First-principles data

At the rVV10 level, PtTeClF in P1̄ shows an avg. NN distance (F) of 2.110 angstrom.

At the DFT (r2SCAN) level, SrZn2F6 in C2/m shows an avg. NN distance (F) of 2.006 angstrom.

According to DFT (r2SCAN), Zn₂SrCl₄F₂ in C2/m has an avg. NN distance (F) of 2.067 angstrom and an avg. NN distance (Cl) of 2.433 angstrom.

According to hybrid DFT (HSE06), MoKCs₂Br₃F₃ in Fmm2 has an avg. NN distance (F) of 2.035 angstrom.